Computed values

Formula & Space group & System & Functional & Remark & Result \\
\hline
Zr3S4Te2 & P3m1 & -3% biaxial strain in the (0001) plane, other dimensions held & LAK & - & density of states within about 0.2 eV of the Fermi level 0.250 states/eV per atom \\
scandium monogermanide (ScGe) & No. 63 & - & GAM & - & density of states within about 0.2 eV of the Fermi level 0.494 states/eV per atom; mean Fermi velocity 4.997 10⁵ m/s \\
Nb2MoAl & Ama2 & - & DFT-HSE06 & - & density of states within about 0.2 eV of the Fermi level 0.916 states/eV per atom \\
LaPt2Al2 & P4/mmm & on the lattice of LaPt2Zn2 & HISS & - & density of states within about 0.2 eV of the Fermi level 0.490 states/eV per atom \\
Zn$_2$LaMg$_2$ & No. 139 & -3% (110) biaxial strain, out-of-plane dimension fixed & DFT (LDA) & - & density of states within about 0.2 eV of the Fermi level 0.898 states/eV per atom; energy relative to the unstrained cell 18.23 meV/atom; mean in-plane stress, positive in tension -4.585 GPa \\
In$_2$Mg$_6$N & No. 225 & - & DFT-PBEsol & doubtful & density of states within about 0.2 eV of the Fermi level 0.379 states/eV per atom \\
SnCuAg & No. 9 & using the AgCuAl cell parameters & SG4 & - & density of states within about 0.2 eV of the Fermi level 0.255 states/eV per atom \\
Pt$_4$Ir & No. 87 & uniaxial ε_[110] = +2%, ε$_⊥$ = 0 & DFT-HSE06 & - & density of states within about 0.2 eV of the Fermi level 1.005 states/eV per atom; energy relative to the unstrained cell 6.293 meV/atom; uniaxial stress, positive in tension 6.345 GPa \\